Simulation summary

Calculations on the aqueous cleavage of the Ge-Si bond of GeH2(SiH3)-SiH3 (a cluster model of SiGe) by F⁻ (no further explicit waters, etchant at 1 mol/L, direct path with no adduct) with LC-ωPBE-D3(BJ)/SMD//B3LYP-D4 (remark: this method missed its lab check; rough, as its top isn't a saddle; with so few waters the barrier may be far off; ωB97M-V's barriers for Ge and SiGe are far above those from measured etch rates) yield a Gibbs energy barrier at 25 °C (largest rise from the reactants or any minimum reached first) of 120.0 kJ/mol and a log10 of the Eyring rate per bond in s⁻¹ (25 °C, 1 mol/L of etchant) of -8.2.
With DLPNO-CCSD(T)/CBS//B3LYP-D4 plus ωB97M-V/SMD solvation, we obtain for the aqueous oxidation of the Si-Si bond of SiH(SiH3)2-SiH3 (a cluster model of silicon) by H2O2 (2 further explicit waters, etchant at 1 mol/L, an alternative to the lowest path found, one-step oxidation) (remark: this method missed its lab check) a Gibbs energy barrier at 25 °C (largest rise from the reactants or any minimum reached first) of 139.1 kJ/mol.
With LC-ωPBE-D3(BJ)/SMD//B3LYP-D4, we obtain for Si-Ge bond breaking by OH⁻(aq) in SiGe modeled as a SiH(GeH3)F-GeH3 cluster (3 further explicit waters, etchant at 1 mol/L, associative path) (remark: this method missed its lab check; ωB97M-V's barriers for Ge and SiGe are far above those from measured etch rates) a Gibbs energy barrier at 25 °C (largest rise from the reactants or any minimum reached first) of 35.3 kJ/mol and a log10 of the Eyring rate per bond in s⁻¹ (25 °C, 1 mol/L of etchant) of 6.6.
With ωB97M-V/SMD//B3LYP-D4, we obtain for acid hydrolysis of the Hf–O bond in the HfO2 cluster model Hf(OH)3-OHf(OH)3 by aqueous H3O⁺ (4 further explicit waters, etchant at 1 mol/L, hydrolysis) (remark: this method missed its lab check; the metal has fewer neighbors than in many solids, so may react far more easily than its film; the metal may hold too few waters; ωB97M-V's barriers on metals are below measured ones; forms with a further bridge, which can be much lower, were left out) a Gibbs energy barrier at 25 °C (largest rise from the reactants or any minimum reached first) of 60.4 kJ/mol and a log10 of the Eyring rate per bond in s⁻¹ (25 °C, 1 mol/L of etchant) of 2.2.
With r2SCAN-D4/SMD//B3LYP-D4, we obtain for the oxidative attack of H2O2 on the Si–Si bond of SiH2(SiH3)–SiH3 (a cluster representing silicon) in water (2 further explicit waters, etchant at 1 mol/L, multistep oxidation) (remark: this method missed its lab check) a Gibbs energy barrier at 25 °C (largest rise from the reactants or any minimum reached first) of 117.3 kJ/mol and a log10 of the Eyring rate per bond in s⁻¹ (25 °C, 1 mol/L of etchant) of -7.8.
Calculations on HF(aq) with H3O⁺(aq) cleaving the Si-Si bond of Si(OH)F-Si on an edge of a ten-atom silicon cluster capped with H modelling a (100) surface (3 further explicit waters, etchant at 1 mol/L, its parts already together, a second alternative to the lowest path found, associative path) with PBE0-D3(BJ)/SMD//B3LYP-D4 (remark: this method missed its lab check) yield a Gibbs energy barrier at 25 °C (largest rise from the reactants or any minimum reached first) of 95.1 kJ/mol.
With LC-ωPBE-D3(BJ)/SMD//B3LYP-D4, we obtain for the aqueous cleavage of the Si-O bond of Si(NH2)3-OSiH3 (a cluster model of silicon oxynitride) by H2PO4⁻ (3 further explicit waters, etchant at 1 mol/L, associative path) (remark: this method missed its lab check; probably overstates the barrier, as another protonated group would leave first) a Gibbs energy barrier at 25 °C (largest rise from the reactants or any minimum reached first) of 100.0 kJ/mol and a log10 of the Eyring rate per bond in s⁻¹ (25 °C, 1 mol/L of etchant) of -4.7.
With r2SCAN-D4/SMD//B3LYP-D4, we obtain for Si–N bond hydrolysis of the Si₃N₄ cluster model Si(NH2)3–N(SiH3)2 in water, assisted by CH₃COOH (3 further explicit waters, etchant at 1 mol/L, associative path) (remark: this method missed its lab check; probably overstates the barrier, as another protonated group would leave first; ωB97M-V's Si-N barriers are far below those from measured etch rates) a Gibbs energy barrier at 25 °C (largest rise from the reactants or any minimum reached first, even off the path) of 59.3 kJ/mol and a log10 of the Eyring rate per bond in s⁻¹ (25 °C, 1 mol/L of etchant) of 2.4.
Calculations on the aqueous cleavage of the Ga-O bond of Ga(OH)2(H2O)-OSn(OH)3 (a cluster model of an oxide of In, Ga, Zn or Sn, such as IGZO or ITO) by H2O2 (keeping its O-O bond) (3 further explicit waters, etchant at 1 mol/L, an alternative to the lowest path found, direct path with no adduct) with r2SCAN-D4/SMD//B3LYP-D4 (remark: this method missed its lab check; the metal has fewer neighbors than in many solids, so may react far more easily than its film; the metal may hold too few waters; ωB97M-V's barriers on metals are below measured ones; forms with a further bridge, which can be much lower, were left out) yield a Gibbs energy barrier at 25 °C (largest rise from the reactants or any minimum reached first) of 41.2 kJ/mol.
With PBE0-D3(BJ)/SMD//B3LYP-D4, we obtain for the aqueous cleavage of the Hf-O bond of Hf(OH)F2-OHf(OH)3 (a cluster model of HfO2) by H2O2 (keeping its O-O bond) (3 further explicit waters, etchant at 1 mol/L, an alternative to the lowest path found, a path on which the metal first binds the new group) (remark: this method missed its lab check; the metal has fewer neighbors than in many solids, so may react far more easily than its film; the metal may hold too few waters; ωB97M-V's barriers on metals are below measured ones; forms with a further bridge, which can be much lower, were left out) a Gibbs energy barrier at 25 °C (largest rise from the reactants or any minimum reached first) of 59.9 kJ/mol.
With PBE0-D3(BJ)/SMD//B3LYP-D4, we obtain for the aqueous cleavage of the Ge-Ge bond of Ge(GeH3)3-GeH3 (a cluster model of germanium) by acid hydrolysis with H3O⁺ (3 further explicit waters, etchant at 1 mol/L, direct path with no adduct) (remark: this method missed its lab check; ωB97M-V's barriers for Ge and SiGe are far above those from measured etch rates) a Gibbs energy barrier at 25 °C (largest rise from the reactants or any minimum reached first) of 188.9 kJ/mol and a log10 of the Eyring rate per bond in s⁻¹ (25 °C, 1 mol/L of etchant) of -20.3.
Calculations on the aqueous oxidation of the Ge-H bond of Ge(SiH3)3-H (a cluster model of SiGe) by H2O2 with NH3 (3 further explicit waters, etchant at 1 mol/L, its parts already together, one-step oxidation) with ωB97M-V/SMD//B3LYP-D4 (remark: this method missed its lab check; B3LYP-D4 and ωB97M-V disagree, so the saddle may be misplaced; probably too high, as this functional overestimates saddles with a long O-O bond; ωB97M-V's barriers for Ge and SiGe are far above those from measured etch rates) yield a Gibbs energy barrier at 25 °C (largest rise from the reactants or any minimum reached first) of 152.2 kJ/mol and a log10 of the Eyring rate per bond in s⁻¹ (25 °C, 1 mol/L of preassociated etchant) of -13.9.
Calculations on hydrolysis of the Si–O bond in the SiO2 cluster model SiF3-OSiH3 by H2O in aqueous solution (2 further explicit waters, in pure water, associative path) with LC-ωPBE-D3(BJ)/SMD//B3LYP-D4 (remark: this method missed its lab check) yield a Gibbs energy barrier at 25 °C (largest rise from the reactants or any minimum reached first) of 37.0 kJ/mol and a log10 of the Eyring rate per bond in s⁻¹ (25 °C, in pure water) of 6.3.
With PBE0-D3(BJ)/SMD//B3LYP-D4, we obtain for the aqueous cleavage of the Si-Ge bond of SiH-Ge at a corner of a ten-atom cage cut from silicon and capped with H, as on a (111) face, with Si elsewhere (a cluster model of SiGe) by F⁻ (3 further explicit waters, etchant at 1 mol/L, associative path) (remark: this method missed its lab check; ωB97M-V's barriers for Ge and SiGe are far above those from measured etch rates) a Gibbs energy barrier at 25 °C (largest rise from the reactants or any minimum reached first) of 106.5 kJ/mol and a log10 of the Eyring rate per bond in s⁻¹ (25 °C, 1 mol/L of etchant) of -5.9.
Calculations on the aqueous cleavage of the Ge-N bond of Ge(OH)3-NHGeH3 (a cluster model of germanium oxynitride) by water (3 further explicit waters, in pure water, an alternative to the lowest path found, associative path) with PBE0-D3(BJ)/SMD//B3LYP-D4 (remark: this method missed its lab check) yield a Gibbs energy barrier at 25 °C (largest rise from the reactants or any minimum reached first) of 54.0 kJ/mol.
With r2SCAN-D4/SMD//B3LYP-D4, we obtain for the aqueous oxidation of the Ge-Si bond of GeH(OH)2-SiH3 (a cluster model of SiGe) by H2O2 with HF (3 further explicit waters, etchant at 1 mol/L, its parts already together, multistep oxidation) (remark: this method missed its lab check; B3LYP-D4 and ωB97M-V disagree, so the saddle may be misplaced; ωB97M-V's barriers for Ge and SiGe are far above those from measured etch rates) a Gibbs energy barrier at 25 °C (largest rise from the reactants or any minimum reached first) of 45.0 kJ/mol and a log10 of the Eyring rate per bond in s⁻¹ (25 °C, 1 mol/L of preassociated etchant) of 4.9.
Calculations on Ge–Si oxidation by H2O2(aq) in SiGe modeled as the GeH2(SiH3)-SiH3 cluster (2 further explicit waters, etchant at 1 mol/L, multistep oxidation) with ωB97M-V/C-PCM//B3LYP-D4 (remark: this method missed its lab check; ωB97M-V's barriers for Ge and SiGe are far above those from measured etch rates) yield a Gibbs energy barrier at 25 °C (largest rise from the reactants or any minimum reached first) of 147.9 kJ/mol and a log10 of the Eyring rate per bond in s⁻¹ (25 °C, 1 mol/L of etchant) of -13.1.
With ωB97M-V/SMD//B3LYP-D4, we obtain for the aqueous cleavage of the Si-O bond of Si(OH)F2-OSi(OH)3 (a cluster model of SiO2) by water (helped by NH3) (3 further explicit waters, etchant at 1 mol/L, associative path) (remark: this method missed its lab check) a Gibbs energy barrier at 25 °C (largest rise from the reactants or any minimum reached first) of 56.7 kJ/mol, a log10 of the Eyring rate per bond in s⁻¹ (25 °C, 1 mol/L of etchant) of 2.9 and a log10 of the second-order Eyring rate constant per bond in L mol⁻¹ s⁻¹ (25 °C, dilute limit) of 8.5.
With LC-ωPBE-D3(BJ)/SMD//B3LYP-D4, we obtain for Si-H bond cleavage in Si(SiH3)3-H (Si cluster model) by aqueous HF (2 further explicit waters, etchant at 1 mol/L, an alternative to the lowest path found, direct path with no adduct) (remark: this method missed its lab check) a Gibbs energy barrier at 25 °C (largest rise from the reactants or any minimum reached first) of 140.3 kJ/mol.
With r2SCAN-D4/SMD//B3LYP-D4, we obtain for the HF-mediated oxidation of the Ge-H linkage of cluster GeH2(GeH3)-H (Ge model) by H2O2 in H2O (3 further explicit waters, etchant at 1 mol/L, its parts already together, one-step oxidation) (remark: this method missed its lab check; B3LYP-D4 and ωB97M-V disagree, so the saddle may be misplaced; ωB97M-V's barriers for Ge and SiGe are far above those from measured etch rates) a Gibbs energy barrier at 25 °C (largest rise from the reactants or any minimum reached first) of 84.4 kJ/mol and a log10 of the Eyring rate per bond in s⁻¹ (25 °C, 1 mol/L of preassociated etchant) of -2.0.
With PBE0-D3(BJ)/SMD//B3LYP-D4, we obtain for the GeH(GeH3)2-GeH3 + ClO⁻ reaction (aqueous Ge-Ge oxidation, cluster model of Ge) (3 further explicit waters, etchant at 1 mol/L, one-step oxidation) (remark: this method missed its lab check; only the oxidant's O transfer was searched, and its Cl transfer may be much faster; ωB97M-V's barriers for Ge and SiGe are far above those from measured etch rates) a Gibbs energy barrier at 25 °C (largest rise from the reactants or any minimum reached first) of 110.1 kJ/mol and a log10 of the Eyring rate per bond in s⁻¹ (25 °C, 1 mol/L of etchant) of -6.5.
With ωB97M-V/C-PCM//B3LYP-D4, we obtain for the reaction Si(C(CH3)3)(OH)2-OSiH3 + HF2⁻ in water that cleaves the Si-O bond (cluster model of low-k film or silane monolayer) (3 further explicit waters, etchant at 1 mol/L, associative path) (remark: this method missed its lab check) a Gibbs energy barrier at 25 °C (largest rise from the reactants or any minimum reached first) of 69.9 kJ/mol and a log10 of the Eyring rate per bond in s⁻¹ (25 °C, 1 mol/L of etchant) of 0.6.
With PBE0-D3(BJ)/SMD//B3LYP-D4, we obtain for the aqueous cleavage of the Si-O bond of Si(SiH3)3-OH (a cluster model of silicon) by acid hydrolysis with H3O⁺ (3 further explicit waters, etchant at 1 mol/L, associative path) (remark: this method missed its lab check; rough, as its top isn't a saddle; probably too high, as the hydronium must stay beside the bond) a Gibbs energy barrier at 25 °C (largest rise from the reactants or any minimum reached first) of 79.9 kJ/mol and a log10 of the Eyring rate per bond in s⁻¹ (25 °C, 1 mol/L of etchant) of -1.2.
Calculations on aqueous hydrolysis of the silicon–nitrogen bond by H2O in silicon nitride modeled as the Si(NH2)3-NH2 cluster (no further explicit waters, etchant at 1 mol/L, associative path) with DLPNO-CCSD(T)/CBS//B3LYP-D4 plus ωB97M-V/SMD solvation (remark: this method missed its lab check; ωB97M-V's Si-N barriers are far below those from measured etch rates) yield a Gibbs energy barrier at 25 °C (largest rise from the reactants or any minimum reached first) of 103.4 kJ/mol and a log10 of the Eyring rate per bond in s⁻¹ (25 °C, in pure water) of -5.3.
With r2SCAN-D4/SMD//B3LYP-D4, we obtain for the SiF3-CH2F cluster (modelling a low-k film, as deposited or after a plasma) undergoing Si-C bond cleavage by F⁻ in water (3 further explicit waters, etchant at 1 mol/L, associative path) (remark: this method missed its lab check) a Gibbs energy barrier at 25 °C (largest rise from the reactants or any minimum reached first) of 106.1 kJ/mol and a log10 of the Eyring rate per bond in s⁻¹ (25 °C, 1 mol/L of etchant) of -5.8.
With PBE0-D3(BJ)/SMD//B3LYP-D4, we obtain for the aqueous cleavage of the Si-O bond of Si(CH3)2-O in the ring Si(CH3)2O(SiH2O)3 (a cluster model of a low-k organosilicate) by water (3 further explicit waters, in pure water, an alternative to the lowest path found, associative path) (remark: this method missed its lab check) a Gibbs energy barrier at 25 °C (largest rise from the reactants or any minimum reached first) of 135.3 kJ/mol.
Calculations on Ti-N scission by H2PO4⁻ at an oxidized Ti nitride surface (aqueous, cluster model Ti(OH)3-NHTi(OH)3) (3 further explicit waters, etchant at 1 mol/L, an alternative to the lowest path found, a path on which the metal first binds the new group) with r2SCAN-D4/SMD//B3LYP-D4 (remark: this method missed its lab check; the metal has fewer neighbors than in many solids, so may react far more easily than its film; the metal may hold too few waters; ωB97M-V's barriers on metals are below measured ones; forms with a further bridge, which can be much lower, were left out) yield a Gibbs energy barrier at 25 °C (largest rise from the reactants or any minimum reached first) of 42.2 kJ/mol.
Calculations on the cleavage of the Si–H bond in Si(SiH3)3-H (Si cluster model) by aqueous OH⁻ (6 further explicit waters, etchant at 1 mol/L, associative path) with PBE0-D3(BJ)/SMD//B3LYP-D4 (remark: this method missed its lab check) yield a Gibbs energy barrier at 25 °C (largest rise from the reactants or any minimum reached first) of 77.8 kJ/mol and a log10 of the Eyring rate per bond in s⁻¹ (25 °C, 1 mol/L of etchant) of -0.8.
With PBE0-D3(BJ)/SMD//B3LYP-D4, we obtain for the aqueous cleavage of the Al-As bond of Al(OH)2(H2O)-AsH2 (a cluster model of AlAs) by HF (3 further explicit waters, etchant at 1 mol/L, an alternative to the lowest path found, direct path with no adduct) (remark: this method missed its lab check; the metal has fewer neighbors than in many solids, so may react far more easily than its film; the metal may hold too few waters; ωB97M-V's barriers on metals are below measured ones) a Gibbs energy barrier at 25 °C (largest rise from the reactants or any minimum reached first) of 39.9 kJ/mol.
Calculations on the HF2⁻/NH4⁺-driven aqueous cleavage of the Si-O bond in the SiO_xN_y model cluster Si(NH2)2(OH)-OSiH3 (3 further explicit waters, etchant at 1 mol/L, its parts already together, associative path) with PBE0-D3(BJ)/SMD//B3LYP-D4 (remark: this method missed its lab check; probably overstates the barrier, as another protonated group would leave first) yield a Gibbs energy barrier at 25 °C (largest rise from the reactants or any minimum reached first) of 81.0 kJ/mol and a log10 of the Eyring rate per bond in s⁻¹ (25 °C, 1 mol/L of preassociated etchant) of -1.4.
Calculations on the aqueous cleavage of the Si-N bond of Si(NHSiH3)2(OH)-NHSiH3 (a cluster model of silicon nitride) by water (helped by acetic acid) (3 further explicit waters, etchant at 1 mol/L, associative path) with ωB97M-V/SMD//B3LYP-D4 (remark: this method missed its lab check; ωB97M-V's Si-N barriers are far below those from measured etch rates) yield a Gibbs energy barrier at 25 °C (largest rise from the reactants or any minimum reached first) of 60.0 kJ/mol, a log10 of the Eyring rate per bond in s⁻¹ (25 °C, 1 mol/L of etchant) of 2.3 and a log10 of the second-order Eyring rate constant per bond in L mol⁻¹ s⁻¹ (25 °C, dilute limit) of 2.3.
Calculations on the aqueous cleavage of the Al-N bond of Al(OH)F(H2O)-NHAl(OH)2(H2O) (a cluster model of AlN) by HF with H3O⁺ (3 further explicit waters, etchant at 1 mol/L, its parts already together, a path on which the metal first binds the new group) with ωB97M-V/SMD//B3LYP-D4 (remark: this method missed its lab check; the metal has fewer neighbors than in many solids, so may react far more easily than its film; the metal may hold too few waters; ωB97M-V's barriers on metals are below measured ones; forms with a further bridge, which can be much lower, were left out) yield a Gibbs energy barrier at 25 °C (largest rise from the reactants or any minimum reached first) of 53.2 kJ/mol and a log10 of the Eyring rate per bond in s⁻¹ (25 °C, 1 mol/L of preassociated etchant) of 3.5.